DFT results

According to r2SCAN, BeCSnTe [I212121] (external pressure of 4.5 GPa) (remark: doubtful) has an electronic density of states near the Fermi level (within about 0.2 eV) of 0.102 states/eV per atom.
At the PBE level, Br3Cl3CsPtRb [R3m] shows a lattice constant a of 7.541 Å, a length of lattice vector c of 18.61 Å, a crystallographic density Dx of 4.128 g/cm^3 and an average distance from each atom to its closest neighbor of 2.722 Å.